DFT results

oxygen vacancy with incorporated nitrogen near the interface between amorphous Al2O3 and the amorphous InGaZnO4 beneath it, 1.6 Å from interface 2 on the amorphous InGaZnO4 side | HSE06 (remark: one site in one model) | total spin magnetization in charge state +3 2 μB | N–O bond length, the shortest bond of the N atom, in charge state +3 1.223 angstrom | atomic charge of N in the intrinsic atomic orbital basis, charge state +3 -0.42 e | maximum Hirshfeld spin moment on a single atom (N), charge state +3 0.92 μB
monomeric trimethylaluminum on bare MgO(100), 0.71 intact molecules per nm² | RPBE-D3//r2SCAN+rVV10 (remark: not checked against measurements; counts from the monomer, though the vapour can be largely dimers) | adsorption energy, negative when adsorption is favourable -1.97 eV